{"compound": "Ti₄Sr₄O₁₁", "space_group": "Amm2", "system": "(011)-oriented surface, terminated by a half layer of O, with O and Sr₂Ti₂O₂ beneath", "method": "r2SCAN", "work function [eV]": 3.37}
{"compound": "TmNiBi", "space_group": "F-43m", "system": "(100) surface, ending in Ni over TmBi, from the bulk band edges", "method": "HSE06", "remark": "4f levels left out", "electron affinity [eV]": 3.37}
{"compound": "Ga₂CuAsTe₂", "space_group": "I4̄m2", "system": "substitutional vanadium impurity at the Cu site, in the growth that favours it most", "method": "r2SCAN+rVV10 with HSE06 band edges", "remark": "further charges may be stable", "formation energy with Fermi level in mid gap [eV]": 1.48}
{"compound": "Sn₅SrBa₄O₁₅", "space_group": "P4/mmm", "system": "(100)-oriented surface, Sn₅O₁₀-terminated, with Ba₄SrO₅ beneath, from the bulk band edges", "method": "HSE06", "ionization potential [eV]": 6.45}
{"compound": "pyrope (Al₂Mg₃Si₃O₁₂)", "system": "H in an interstitial position", "method": "HSE06", "transition level above valence band (+1/-1) [eV]": 4.86, "transition level below conduction band (+1/-1) [eV]": 2.20}
{"compound": "Ag₂SrBaTe₂F₂", "space_group": "P4mm", "system": "substitutional Ni impurity at the Ag site", "method": "r2SCAN with HSE06 band edges", "emission width at 300 K (hole capture at charge -1) [eV]": 0.29}
{"compound": "TiGeSi", "space_group": "C2/c", "system": "dilute Sb impurity", "method": "r2SCAN", "remark": "it replaces Si", "heat of solution at saturation [eV]": 0.46, "change of volume [Å³ per solute atom]": 10.1}
{"compound": "Cd2Sn2SbP3", "space_group": "C2", "system": "Sb vacancy, in the growth that favours it most", "method": "r2SCAN+rVV10 with HSE06 band edges", "remark": "further charges may be stable", "formation energy with Fermi level in mid gap [eV]": 1.34}
{"compound": "ZnLa₂BaO₅", "space_group": "I4/mcm", "system": "vacancy on the La sublattice, in the growth that favours it most", "method": "r2SCAN with HSE06 band edges", "remark": "further charges may be stable", "formation energy with Fermi level in mid gap [eV]": 0.07}
{"compound": "MgCN₂", "space_group": "R3̄m", "system": "substitutional S impurity at the N site", "method": "HSE06", "transition level above valence band (-2/-3) [eV]": 4.90, "transition level below conduction band (-2/-3) [eV]": 0.18}
{"compound": "zinc-blende InP", "space_group": "F-43m", "system": "Mg on In's site next to a vacancy of In", "method": "r2SCAN", "remark": "Mg_In–v_In can rearrange into a lower defect", "metastable transition level above valence band (-1/-2) [eV]": 0.71, "metastable transition level above valence band (-2/-3) [eV]": 0.59}
{"compound": "Sn₂CdMgP₄", "space_group": "I4̄", "system": "(110)-oriented surface, MgSnP₂-terminated, with CdSnP₂ beneath, from the bulk band edges", "method": "HSE06", "ionization potential [eV]": 5.66}
{"compound": "D023 InPd₃", "system": "(101)-oriented surface, terminated by a half layer of Pd, with Pd, Pd and In beneath", "method": "r2SCAN", "surface energy [J/m²]": 1.59}
{"compound": "Pd₂BaS₄", "space_group": "P2₁/m", "system": "substitutional Br impurity at the S site, site 2e at 0.8 0.25 0.51", "method": "r2SCAN with HSE06 band edges", "unpaired electrons (charge +1)": 0.00, "unpaired electrons (charge 0)": 1, "unpaired electrons (charge -1)": 0.00}
{"compound": "MgH₂Se₂O₈", "space_group": "P2₁/c", "system": "(001)-oriented surface, O-terminated, with H, O (out of SeO), Se (out of SeO), O and O beneath, from the bulk band edges", "method": "r2SCAN", "ionization potential [eV]": 8.64}
{"compound": "V₆Si₅", "space_group": "Ibam", "system": "neutral vacancy on the Si sublattice, site 4a at 0 0 0.25, Si-rich", "method": "r2SCAN", "unrelaxed formation energy [eV]": 2.93, "change of net moment [μB]": -0.9}